{"compound": "C5H5NTe3", "space_group": "No. 2", "method": "rVV10", "formation enthalpy [eV/atom]": 0.28}
{"compound": "Ga3PAs2", "space_group": "No. 119", "method": "r²SCAN", "formation enthalpy [eV/atom]": -0.47}
{"compound": "Pt5Si3", "space_group": "No. 55", "method": "GGA-PBEsol", "formation enthalpy [eV/atom]": -0.57}
{"compound": "BaHfPb2O6", "space_group": "No. 216", "method": "MACE-MPA-0 (machine-learned potential)", "formation enthalpy [eV/atom]": -2.26}